[DFT (PBEsol)] ScHfW₄ in F4̄3m, cubic: Drude ħω_p (rms average over x, y and z) = 4.199 eV, bulk resistivity × MFP, directional mean = 14.58 10⁻¹⁶ Ω m², Poisson's ratio from the Hill-averaged bulk and shear moduli = 0.325, polycrystalline longitudinal elastic wave velocity vl = 4.716 km s⁻¹, polycrystalline transverse sound velocity = 2.400 km s⁻¹, Debye temperature (elastic) = 306.1 K
[DFT (PBEsol)] ZrAl₂Si in Cmcm, orthorhombic: Debye temperature (elastic) = 535.5 K
[DFT (PBEsol)] ordered Zr₀.₇₅Ti₀.₂₅ in Pm3̄m, cubic: ρ_calc = 6.396 g/cm³, mean nearest-neighbour distance = 3.090 Å, unit-cell parameter a = 4.370 Å, average distance from Zr to its 12 nearest neighbors = 3.090 Å, average distance from Ti to its 12 nearest neighbors = 3.090 Å
[DFT (PBEsol)] V4N2PAs in P-6m2: near-Fermi-level density of states (DOS, window half-width ≈ 0.2 eV) = 0.670 states/eV per atom, GH = 109.2 GPa, modulus of elasticity (Hill average) = 283.4 GPa, elastic tensor component C11 = 353.2 GPa, elastic tensor component C12 = 146.3 GPa, elastic tensor component C13 = 181.3 GPa
[r2SCAN meta-GGA] In2Ti2O7 in C2/m: heat of formation = -2.63 eV/atom
[DFT-LDA] SrCaY₄Ag₄Au₂ in Imm2, orthorhombic: calculated electronic band gap = 0.00 eV
[DFT (PBEsol)] KSmSe₂ in R3̄m, rhombohedral, at 1 gigapascals: unit-cell parameter a = 4.234 Å, unit cell dimension c = 22.21 Å, ρ_calc = 5.019 g/cm³, mean nearest-neighbour distance = 2.985 Å, minimum distance from Sm to its nearest neighbors = 2.895 Å, distance from samarium to the furthest atom in its first coordination sphere = 2.895 Å
[DFT (PBEsol)] Pd₈Te in I4/mmm, tetragonal, uniaxial strain ∥ [001]: +2%, transverse dimensions constant: softest optical mode frequency at q = 0 (negative if unstable) = 66.46 cm^-1